First-principles data

formula	space group	system	theory	result
A-type lanthanum sesquioxide	-	neutral lanthanum interstitial, 30-atom simulation cell, La-rich chemical potentials	PET-OMat-S (machine-learned potential)	E_form 5.26 eV
diamond-cubic germanium (311)	Fd-3m, cubic	H-passivated thin film, t = 7.0 Å	PBEsol	theoretical smallest direct gap 1.629 eV